Relaxed structures from a DFT study of CH3 adsorbed on Mo(321) precovered with 10.8 F per nm²

They can include metastable forms and reference structures, such as a clean host or a free molecule. Learned potentials proposed many of the starting structures, and made any amorphous part.

A slab (CF12H3Mo66), relaxed in rev-vdW-DF2 with the first 30 atoms held:
82
Lattice="9.9571 0 0 -1.9914 11.1768 0 0 0 25" pbc="T T F"
Mo 0 0 6
Mo 7.966 1.863 6
Mo 5.974 3.726 6
Mo 3.983 5.588 6
Mo 1.991 7.451 6
Mo 0 9.314 6
Mo 2.987 0.532 6.841
Mo 0.996 2.395 6.841
Mo 8.961 4.258 6.841
Mo 6.97 6.121 6.841
Mo 4.978 7.983 6.841
Mo 2.987 9.846 6.841
Mo 5.974 1.065 7.683
Mo 3.983 2.927 7.683
Mo 1.991 4.79 7.683
Mo 0 6.653 7.683
Mo 7.966 8.516 7.683
Mo 5.974 10.379 7.683
Mo 8.961 1.597 8.525
Mo 6.97 3.46 8.525
Mo 4.978 5.322 8.525
Mo 2.987 7.185 8.525
Mo 0.996 9.048 8.525
Mo -0.996 10.911 8.525
Mo 3.983 0.266 9.366
Mo 1.991 2.129 9.366
Mo 0 3.992 9.366
Mo 7.966 5.854 9.366
Mo 5.974 7.717 9.366
Mo 3.983 9.58 9.366
Mo 6.994 0.801 10.219
Mo 4.999 2.675 10.207
Mo 3.011 4.54 10.21
Mo 1.01 6.4 10.198
Mo -0.977 8.262 10.204
Mo 6.99 10.122 10.213
Mo 0.047 1.309 11.085
Mo 8.008 3.167 11.092
Mo 6.008 5.045 11.106
Mo 4.021 6.889 11.061
Mo 2.047 8.756 11.096
Mo 0.053 10.615 11.092
Mo 5.004 0.015 11.848
Mo 3.008 1.875 11.842
Mo 1.01 3.741 11.838
Mo -0.986 5.601 11.84
Mo 6.971 7.463 11.874
Mo 5.006 9.298 11.902
Mo 7.954 0.403 12.741
Mo 5.948 2.266 12.74
Mo 3.966 4.127 12.745
Mo 1.96 5.99 12.718
Mo -0.02 7.853 12.726
Mo 7.956 9.736 12.711
Mo 1.03 1.175 13.516
Mo 8.978 3.03 13.515
Mo 6.998 4.871 13.518
Mo 3.015 8.618 13.525
Mo 1.025 10.482 13.528
Mo 5.065 6.788 13.747
Mo 8.017 7.16 14.342
Mo 3.975 1.523 14.368
Mo 1.983 3.38 14.358
Mo -0.013 5.246 14.358
Mo 5.955 8.997 14.412
Mo 3.975 10.858 14.378
F 2.923 6.757 14.55
F 9.054 1.25 14.642
F 5.034 4.849 14.631
F -0.893 10.573 14.623
F 7.06 3.099 14.664
F 1.065 8.701 14.655
F 7.574 8.609 15.739
F 5.164 0.825 15.907
F 3.182 2.679 15.895
F 1.2 4.542 15.885
F -0.773 6.411 15.89
F 5.254 10.312 15.89
C 5.228 7.225 15.985
H 4.225 6.873 16.263
H 5.979 6.511 16.358
H 5.393 8.156 16.553

A slab (CF12H3Mo66), relaxed in rev-vdW-DF2 with the first 30 atoms held:
82
Lattice="9.9571 0 0 -1.9914 11.1768 0 0 0 25" pbc="T T F"
Mo 0 0 6
Mo 7.966 1.863 6
Mo 5.974 3.726 6
Mo 3.983 5.588 6
Mo 1.991 7.451 6
Mo 0 9.314 6
Mo 2.987 0.532 6.841
Mo 0.996 2.395 6.841
Mo 8.961 4.258 6.841
Mo 6.97 6.121 6.841
Mo 4.978 7.983 6.841
Mo 2.987 9.846 6.841
Mo 5.974 1.065 7.683
Mo 3.983 2.927 7.683
Mo 1.991 4.79 7.683
Mo 0 6.653 7.683
Mo 7.966 8.516 7.683
Mo 5.974 10.379 7.683
Mo 8.961 1.597 8.525
Mo 6.97 3.46 8.525
Mo 4.978 5.322 8.525
Mo 2.987 7.185 8.525
Mo 0.996 9.048 8.525
Mo -0.996 10.911 8.525
Mo 3.983 0.266 9.366
Mo 1.991 2.129 9.366
Mo 0 3.992 9.366
Mo 7.966 5.854 9.366
Mo 5.974 7.717 9.366
Mo 3.983 9.58 9.366
Mo 6.992 0.808 10.207
Mo 5.002 2.669 10.222
Mo 3.013 4.531 10.21
Mo 1.012 6.407 10.204
Mo -0.978 8.269 10.213
Mo 6.985 10.124 10.204
Mo 0.055 1.311 11.1
Mo 8.018 3.168 11.096
Mo 6.02 5.038 11.095
Mo 4.022 6.893 11.08
Mo 2.015 8.783 11.072
Mo 0.044 10.621 11.082
Mo 1.022 3.739 11.839
Mo -0.982 5.607 11.835
Mo 6.977 7.459 11.849
Mo 4.985 9.32 11.844
Mo 3.019 1.866 11.886
Mo 2.988 11.169 11.889
Mo 7.938 0.41 12.729
Mo 5.954 2.283 12.724
Mo 1.968 6.022 12.696
Mo -0.004 7.862 12.746
Mo 7.923 9.721 12.738
Mo 3.961 4.169 12.763
Mo 1.017 1.165 13.514
Mo 8.996 3.05 13.535
Mo 7.022 4.902 13.526
Mo 4.929 6.771 13.542
Mo 3.043 8.508 13.54
Mo 1.09 10.473 13.661
Mo 7.973 7.114 14.349
Mo 5.976 9.006 14.345
Mo 4.045 10.915 14.348
Mo 3.943 1.552 14.38
Mo 1.988 3.414 14.372
Mo 0.022 5.271 14.358
F 9.055 1.264 14.65
F 7.081 3.117 14.632
F 5.092 4.94 14.627
F 1.031 8.614 14.642
F -1.018 10.506 14.558
C 3.789 7.312 15.494
F 1.254 11.112 15.637
F 5.528 1.139 15.739
H 3.415 6.312 15.76
H 2.97 8.018 15.767
F 3.212 2.787 15.892
F 1.227 4.589 15.9
F -0.785 6.401 15.892
F 7.181 8.266 15.874
F 5.227 10.182 15.88
H 4.595 7.577 16.2

A slab (CF12H3Mo66), relaxed in rev-vdW-DF2 with the first 30 atoms held:
82
Lattice="9.9571 0 0 -1.9914 11.1768 0 0 0 25" pbc="T T F"
Mo 0 0 6
Mo 7.966 1.863 6
Mo 5.974 3.726 6
Mo 3.983 5.588 6
Mo 1.991 7.451 6
Mo 0 9.314 6
Mo 2.987 0.532 6.841
Mo 0.996 2.395 6.841
Mo 8.961 4.258 6.841
Mo 6.97 6.121 6.841
Mo 4.978 7.983 6.841
Mo 2.987 9.846 6.841
Mo 5.974 1.065 7.683
Mo 3.983 2.927 7.683
Mo 1.991 4.79 7.683
Mo 0 6.653 7.683
Mo 7.966 8.516 7.683
Mo 5.974 10.379 7.683
Mo 8.961 1.597 8.525
Mo 6.97 3.46 8.525
Mo 4.978 5.322 8.525
Mo 2.987 7.185 8.525
Mo 0.996 9.048 8.525
Mo -0.996 10.911 8.525
Mo 3.983 0.266 9.366
Mo 1.991 2.129 9.366
Mo 0 3.992 9.366
Mo 7.966 5.854 9.366
Mo 5.974 7.717 9.366
Mo 3.983 9.58 9.366
Mo 6.987 0.818 10.213
Mo 4.994 2.673 10.204
Mo 3.009 4.534 10.208
Mo 1.019 6.394 10.222
Mo -0.97 8.256 10.21
Mo 6.986 10.133 10.204
Mo 0.023 1.332 11.072
Mo 8.01 3.169 11.082
Mo 6.03 5.037 11.1
Mo 4.036 6.894 11.096
Mo 2.038 8.763 11.095
Mo 0.039 10.619 11.079
Mo 4.985 0.007 11.85
Mo 2.993 1.869 11.845
Mo 6.996 7.465 11.839
Mo 4.992 9.333 11.835
Mo 0.996 3.718 11.889
Mo -0.964 5.591 11.886
Mo 7.962 0.411 12.746
Mo 5.931 2.27 12.738
Mo 3.955 4.136 12.729
Mo 1.971 6.008 12.724
Mo 7.943 9.748 12.696
Mo -0.021 7.895 12.763
Mo 1.051 1.056 13.539
Mo 6.991 4.891 13.515
Mo 5.013 6.776 13.535
Mo 3.04 8.628 13.526
Mo 0.946 10.497 13.542
Mo 9.055 3.023 13.661
Mo 3.983 1.554 14.345
Mo 2.053 3.465 14.348
Mo 3.99 10.84 14.349
Mo -0.04 5.278 14.38
Mo 7.962 7.14 14.372
Mo 5.997 8.997 14.358
F 8.994 1.164 14.643
F 6.948 3.055 14.558
F 5.073 4.99 14.649
F 3.099 6.842 14.632
F 1.11 8.664 14.625
C -0.178 11.05 15.499
F 9.218 3.663 15.637
F 1.545 4.865 15.739
H 0.958 0.541 15.756
H -0.511 10.037 15.773
F 5.191 0.815 15.874
F 3.24 2.739 15.878
F -0.77 6.513 15.892
F 7.202 8.316 15.901
F 5.19 10.127 15.892
H 2.598 0.182 16.211

A slab (CF12H3Mo66), relaxed in rev-vdW-DF2 with the first 30 atoms held:
82
Lattice="9.9571 0 0 -1.9914 11.1768 0 0 0 25" pbc="T T F"
Mo 0 0 6
Mo 7.966 1.863 6
Mo 5.974 3.726 6
Mo 3.983 5.588 6
Mo 1.991 7.451 6
Mo 0 9.314 6
Mo 2.987 0.532 6.841
Mo 0.996 2.395 6.841
Mo 8.961 4.258 6.841
Mo 6.97 6.121 6.841
Mo 4.978 7.983 6.841
Mo 2.987 9.846 6.841
Mo 5.974 1.065 7.683
Mo 3.983 2.927 7.683
Mo 1.991 4.79 7.683
Mo 0 6.653 7.683
Mo 7.966 8.516 7.683
Mo 5.974 10.379 7.683
Mo 8.961 1.597 8.525
Mo 6.97 3.46 8.525
Mo 4.978 5.322 8.525
Mo 2.987 7.185 8.525
Mo 0.996 9.048 8.525
Mo -0.996 10.911 8.525
Mo 3.983 0.266 9.366
Mo 1.991 2.129 9.366
Mo 0 3.992 9.366
Mo 7.966 5.854 9.366
Mo 5.974 7.717 9.366
Mo 3.983 9.58 9.366
Mo 6.994 0.811 10.216
Mo 4.998 2.668 10.209
Mo 3.012 4.535 10.195
Mo 1.014 6.403 10.214
Mo -0.977 8.261 10.217
Mo 6.987 10.127 10.207
Mo 0.039 1.322 11.11
Mo 8.01 3.166 11.078
Mo 6.026 5.035 11.1
Mo 4.03 6.891 11.078
Mo 2.025 8.777 11.063
Mo 0.043 10.623 11.095
Mo 3.002 1.887 11.839
Mo 1.002 3.733 11.859
Mo -0.976 5.59 11.874
Mo 6.986 7.463 11.854
Mo 4.99 9.32 11.85
Mo 2.998 11.168 11.866
Mo 7.944 0.408 12.745
Mo 5.933 2.262 12.722
Mo 3.943 4.174 12.743
Mo 1.98 6.039 12.683
Mo 0.006 7.864 12.75
Mo 7.932 9.727 12.748
Mo 1.031 1.144 13.525
Mo 7.011 4.899 13.521
Mo 4.936 6.776 13.543
Mo 3.039 8.523 13.532
Mo 1.032 10.495 13.528
Mo 9.048 3.036 13.655
Mo 2.041 3.445 14.337
Mo 3.979 1.537 14.366
Mo -0.013 5.291 14.364
Mo 7.972 7.131 14.365
Mo 5.969 9.001 14.351
Mo 3.982 10.877 14.366
F 6.963 3.048 14.549
F 9.045 1.17 14.639
F 5.078 4.924 14.612
F 1.048 8.73 14.652
F -0.922 10.544 14.653
C 3.812 7.333 15.49
F 9.222 3.687 15.63
F 1.574 4.885 15.727
H 2.879 7.903 15.714
H 3.564 6.3 15.774
F 5.222 0.873 15.889
F 3.224 2.726 15.88
F -0.75 6.503 15.885
F 7.175 8.28 15.886
F 5.183 10.167 15.886
H 4.544 7.728 16.215

A slab (CF12H3Mo66), relaxed in rev-vdW-DF2 with the first 30 atoms held:
82
Lattice="9.9571 0 0 -1.9914 11.1768 0 0 0 25" pbc="T T F"
Mo 0 0 6
Mo 7.966 1.863 6
Mo 5.974 3.726 6
Mo 3.983 5.588 6
Mo 1.991 7.451 6
Mo 0 9.314 6
Mo 2.987 0.532 6.841
Mo 0.996 2.395 6.841
Mo 8.961 4.258 6.841
Mo 6.97 6.121 6.841
Mo 4.978 7.983 6.841
Mo 2.987 9.846 6.841
Mo 5.974 1.065 7.683
Mo 3.983 2.927 7.683
Mo 1.991 4.79 7.683
Mo 0 6.653 7.683
Mo 7.966 8.516 7.683
Mo 5.974 10.379 7.683
Mo 8.961 1.597 8.525
Mo 6.97 3.46 8.525
Mo 4.978 5.322 8.525
Mo 2.987 7.185 8.525
Mo 0.996 9.048 8.525
Mo -0.996 10.911 8.525
Mo 3.983 0.266 9.366
Mo 1.991 2.129 9.366
Mo 0 3.992 9.366
Mo 7.966 5.854 9.366
Mo 5.974 7.717 9.366
Mo 3.983 9.58 9.366
Mo 6.998 0.802 10.215
Mo 4.996 2.677 10.202
Mo 3.006 4.54 10.213
Mo 1.01 6.415 10.218
Mo -0.981 8.275 10.216
Mo 6.997 10.13 10.213
Mo 0.044 1.309 11.087
Mo 8.017 3.17 11.083
Mo 6.022 5.038 11.093
Mo 4.03 6.899 11.089
Mo 2.021 8.762 11.1
Mo 0.038 10.626 11.08
Mo 5.008 0.016 11.836
Mo 1.015 3.747 11.848
Mo 3 1.87 11.862
Mo -0.973 5.611 11.851
Mo 7.005 7.464 11.871
Mo 4.995 9.316 11.862
Mo 5.947 2.27 12.716
Mo 3.944 4.135 12.736
Mo 7.951 0.415 12.761
Mo 1.973 6.013 12.757
Mo 0.011 7.876 12.793
Mo 7.973 9.751 12.802
Mo 1.079 1.144 13.516
Mo 8.991 3.021 13.537
Mo 6.956 4.875 13.504
Mo 4.989 6.74 13.533
Mo 3.019 8.609 13.484
Mo 1.02 10.483 13.536
Mo 7.931 7.134 14.337
Mo 4.007 10.873 14.316
Mo 3.996 1.596 14.362
Mo 1.987 3.429 14.382
Mo -0.075 5.154 14.373
Mo 5.971 8.944 14.377
F 7.047 3.102 14.634
F 5.051 4.951 14.65
F 3.036 6.807 14.622
F 8.987 1.26 14.651
F -0.095 7.826 14.942
H -1.685 9.9 14.964
C -0.81 10.611 14.987
F 2.038 9.414 15.186
H -0.055 10.054 15.576
H 0.843 0.25 15.663
F 5.227 0.883 15.845
F 3.215 2.73 15.9
F 1.189 4.556 15.914
F 8.651 5.813 15.888
F 7.123 8.21 15.938
F 5.153 10.093 15.878

A slab (CF12H3Mo66), relaxed in rev-vdW-DF2 with the first 30 atoms held:
82
Lattice="9.9571 0 0 -1.9914 11.1768 0 0 0 25" pbc="T T F"
Mo 0 0 6
Mo 7.966 1.863 6
Mo 5.974 3.726 6
Mo 3.983 5.588 6
Mo 1.991 7.451 6
Mo 0 9.314 6
Mo 2.987 0.532 6.841
Mo 0.996 2.395 6.841
Mo 8.961 4.258 6.841
Mo 6.97 6.121 6.841
Mo 4.978 7.983 6.841
Mo 2.987 9.846 6.841
Mo 5.974 1.065 7.683
Mo 3.983 2.927 7.683
Mo 1.991 4.79 7.683
Mo 0 6.653 7.683
Mo 7.966 8.516 7.683
Mo 5.974 10.379 7.683
Mo 8.961 1.597 8.525
Mo 6.97 3.46 8.525
Mo 4.978 5.322 8.525
Mo 2.987 7.185 8.525
Mo 0.996 9.048 8.525
Mo -0.996 10.911 8.525
Mo 3.983 0.266 9.366
Mo 1.991 2.129 9.366
Mo 0 3.992 9.366
Mo 7.966 5.854 9.366
Mo 5.974 7.717 9.366
Mo 3.983 9.58 9.366
Mo 6.994 0.815 10.209
Mo 4.998 2.676 10.208
Mo 3.01 4.535 10.204
Mo 1.02 6.398 10.217
Mo -0.972 8.258 10.214
Mo 6.991 10.128 10.207
Mo 0.038 1.315 11.099
Mo 8.007 3.167 11.082
Mo 6.025 5.033 11.095
Mo 4.034 6.891 11.094
Mo 2.041 8.758 11.088
Mo 0.043 10.621 11.089
Mo 4.996 0.019 11.846
Mo 3.006 1.868 11.842
Mo 6.995 7.472 11.845
Mo 5.002 9.322 11.841
Mo 1.001 3.74 11.873
Mo -0.967 5.58 11.882
Mo 7.944 0.402 12.742
Mo 5.95 2.268 12.721
Mo 1.977 6.008 12.725
Mo -0.013 7.856 12.744
Mo 7.94 9.716 12.739
Mo 3.959 4.115 12.751
Mo 1.012 1.14 13.527
Mo 6.971 4.9 13.517
Mo 5.015 6.755 13.527
Mo 3.013 8.627 13.518
Mo 1.016 10.471 13.514
Mo 9.04 3.005 13.637
Mo 2.066 3.378 14.343
Mo 3.992 10.836 14.347
Mo 3.904 1.529 14.382
Mo -0.054 5.272 14.361
Mo 7.967 7.118 14.378
Mo 5.969 8.977 14.368
F 9.022 1.144 14.639
F 6.942 3.061 14.561
F 3.096 6.846 14.625
F 5.054 4.98 14.669
F 1.086 8.701 14.653
F -0.907 10.549 14.667
F 9.233 3.653 15.622
F 1.564 4.873 15.684
F 5.251 0.875 15.849
F -0.766 6.492 15.899
F 7.165 8.271 15.901
F 5.177 10.126 15.899
C 2.906 2.392 16.249
H 3.036 1.361 16.631
H 1.87 2.645 16.558
H 3.595 3.06 16.791
